crystal & symmetry & case & functional & result \\
\hline
theta-Al2O3 & C2/m & vacancy of Al next to a vacancy of O, charge +1, spin 1, on the Al site with 4 O at a mean 1.77 Å and the O site with 3 Al at a mean 1.83 Å, about C1 symmetry, nucleus: Al with 4 O at 1.76 to 1.79 Å, 6.04 Å from the atom with the most spin & r2SCAN on HSE06 geometries & e²qQ/h of ²⁷Al -6.31 MHz; spin-up minus spin-down electron count in the atom's Voronoi cell -0.003 electrons \\
wurtzite AlN & P63mc & interstitial Al, charge 0, spin 1/2, about Cs symmetry, nucleus: Al with 4 N at 1.89 to 2.12 Å and 1 Al at 2.48 Å, 3.0 Å from the atom with the most spin, mean of 2 alike & HSE06 & e²qQ/h of ²⁷Al 12.3 MHz; EFG asymmetry (V$_{xx}$ − V$_{yy}$)/V$_{zz}$ 0.03; spin-up minus spin-down electron count in the atom's Voronoi cell 0.077 electrons; site-projected net spin of s character (PAW sphere) 0.004 electrons; atomic p spin population ρ$_p$ (PAW sphere) 0.017 electrons; d contribution to the site's PAW-sphere spin magnetisation 0.011 electrons \\